{"compound": "an O vacancy near the interface of amorphous SiO2 on amorphous InGaZnO4", "system": "6.4 Å into the amorphous InGaZnO4 from interface 1", "method": "HISS", "remark": "one site in one model; the glass itself may hold the carrier; a nearby site is lower; a lower state of another sort isn't counted; a lower structure may be missing; the same calculation in HSE06 missed its lab check", "+2/0 CTL referenced to the VBM of amorphous InGaZnO4 [eV]": 3.24}
{"compound": "O vacancy with 2 neighboring O replaced by 2 N, near the a-Al2O3/a-InGaZnO4 interface", "system": "z = 1.5 Å into amorphous InGaZnO4, with z = 0 at interface 1", "method": "DFT (r2SCAN)", "remark": "one site in one model; a metastable level in HSE06; the glass itself may hold the carrier; the same calculation in HSE06 missed its lab check", "+1/0 CTL referenced to the VBM of amorphous InGaZnO4 [eV]": 0.77}